{"formula": "B4 zinc(II) oxide", "case": "Li substituting for Zn (Li_{Zn}), total magnetic moment 1 μB for q = 0 and 0 μB for q = -1", "xc": "HISS", "remark": "this level is far from its measurements; such values missed their lab check", "E_em for electron capture at q = 0 (vertical, if radiative) [eV]": 1.47, "vertical excitation energy from the VBM to the defect level, initial charge state 0 [eV]": 1.99}
{"formula": "hexagonal lanthanum(III) oxide", "sg": "P-3m1", "case": "C substituting for O (C_{O}), charge -2, on the O site with 6 La at 2.73 Å, atom: O with 4 La at 2.33 to 2.39 Å, 3.2 Å from the defect", "xc": "HSE06 ΔSCF on r2SCAN geometries", "remark": "such values missed their lab check", "ΔE_B(O 1s) relative to the same site in the perfect lattice [eV]": -0.36, "O 1s core-level shift with respect to the site-averaged pristine bulk value [eV]": -0.23}
{"formula": "α-aluminium oxide", "sg": "R-3c", "case": "C substituting for Al complexed with Zn substituting for Al (C_{Al}–Zn_{Al}), charge 0, C1 symmetry, local vibrational mode: the 3rd highest of 3, mostly of atoms other than the defect's C", "xc": "HSE06 at r2SCAN's lattice", "remark": "its lab check passed, but had no case like this", "harmonic frequency [cm^-1]": 1082}
{"formula": "amorphous SiO2 with 4.1 OH per nm²", "case": "reaction Mo(CO)6 → Mo(CO)5* + CO at a full inhibitor layer of acetic acid (bound by AcOH + OH* → C2H3O2* + H2O; 3.4 per nm²), 1.45 nm² cell, gas at 10 Pa", "xc": "transition-state theory on rev-vdW-DF2//r2SCAN+rVV10", "remark": "not checked against measurements; one patch of a glass that a learned potential made; the slab has a lower form; with estimated vibrations", "base-10 logarithm of the per-site net rate in s⁻¹ at 150 °C, assuming no competing reactions": -12.4, "base-10 logarithm of the per-site net rate in s⁻¹ at 250 °C, assuming no competing reactions": -10.1, "base-10 logarithm of the per-site net rate in s⁻¹ at 350 °C, assuming no competing reactions": -8.4}